Calculated properties

Calculations on a neutral Ti vacancy (site 1 of 3) in ZrTi3Pt4Si4 (Pm) (24-atom cell, from the pure elements) with PET-OMat-S (machine-learned potential) yield a defect formation energy of 2.62 eV.

Calculations on a neutral lithium interstitial defect (Li<sub>i</sub>) in hexagonal LaH<sub>3</sub>O<sub>3</sub> (28-atom simulation cell, with respect to the elemental phases) with WC (remark: doubtful: it includes the strain energy of another functional's geometry) yield a defect formation energy of 0.37 eV.

Calculations on a neutral oxygen interstitial defect (O<sub>i</sub>) in ZnRh<sub>3</sub> (I4/mmm, no. 139) (32-atom cell, Zn-rich growth conditions) with r²SCAN+D3(BJ)-ATM yield a defect formation energy of 1.35 eV.

With LDA, we obtain for a neutral Pd vacancy (site 6 of 7) in PtPd14Bi (Amm2) (32-atom cell, from the pure elements) (remark: doubtful: it includes the strain energy of another functional's geometry) a defect formation energy of 1.11 eV.